Simulation summary

Calculations on Sn3Ge4C(11-20) surface (P3m1, no. 156) (d_slab = 6.1 Å) with r2SCAN yield a work function of 4.40 eV.

With r2SCAN, we obtain for a 2D form of SiTe (P-3m1, no. 164) (4-layer slab) a work function of 3.86 eV.

Calculations on a 2D form of HfTe (P4/nmm, no. 129) (layer count 1) with r2SCAN yield a work function of 3.37 eV.

Calculations on the (100) surface of Nb3WMo2 (Cmmm) (4.5 Å film) with r2SCAN (remark: doubtful: the cells may differ in a second way, such as a distortion that only some of them made, so their differences needn't come from the stated change) yield a work function of 4.38 eV.